First-principles data

compound & system & method & remark & log10 of the rate constant in s⁻¹ (200 °C) & log10 of the rate constant in s⁻¹ (300 °C) & log10 of the rate constant in s⁻¹ (400 °C) \\
\hline
inward diffusion of H at the stepped Ru(10-15) surface & the most weakly bound atom of an adsorbed layer of 9.9 H atoms/nm² (10 per cell), with the others left on the surface, from its most stable site on the surface to that up to 2.15 Å deep, no tunneling & BEEF-vdW + harmonic transition-state theory on rescaled rev-vdW-DF2 geometries and vibrations & not checked against measurements & 0.9 & 3.0 & 4.5 \\
inward hopping of N atoms at the stepped (321) facet of Mo & 5.4 N/nm² (3/cell), weakest-bound adatom, surface → subsurface (≤ 2.15 Å deep), most stable site of each, rest on the surface & BEEF-vdW + harmonic transition-state theory on rescaled rev-vdW-DF2 geometries and vibrations & not checked against measurements; a whole plane shifted sideways, so it may depend on the slab's size; the highest saddle may be that of a move along the surface; the saddle leads to a state with another adatom moved & -6.0 & -2.7 & -0.4 \\